Calculated properties

Al2Hf6Ir [P-62m, #189]
functional: r2SCAN
partial DOS of Hf 5d states at EF per eV and Hf atom: 0.99
partial DOS of Ir 5d states at EF per eV and Ir atom: 0.37
partial DOS of Al 3p states at EF per eV and Al atom: 0.25

Cl9K3LiMn2 [P-3m1, #164]
functional: r2SCAN+U
partial DOS of Mn 3d states at EF per eV and Mn atom: 0.34
partial DOS of Cl 3p states at EF per eV and Cl atom: 0.14